Formula & System & Functional & Remark & ⁶⁹Ga isotropic hyperfine coupling [MHz] & b(⁶⁹Ga) (axial hf term, A∥ = a + 2b) [MHz] \\
\hline
GaN & gallium-site silicon paired with gallium-site lithium, charge 0, spin 1/2, about Cs symmetry, nucleus: Ga with 4 N at 1.95 Å, 4.37 Å from the atom with the most spin, mean of 2 alike & r²SCAN on HSE06 geometries & the isotropic part lacks core polarization; in a test radical the isotropic part was over 25% off the all-electron value & -9.74 & 0.89 \\